Simulation summary

Crystal	Space group	Method	Volume [Å³ per atom]
Ti8CuRuRh2	I4/mmm	PET-MAD-S 1.6 (machine-learned potential)	15.2